Simulation summary

Task: estimate the GLLB-SC result for β-disodium disulfide (P6₃/mmc) (under biaxial strain of +3% in the (0001) plane, other dimensions fixed) (remark: doubtful).
Answer: reciprocal of the direction-averaged inverse hole effective mass 1.375 m₀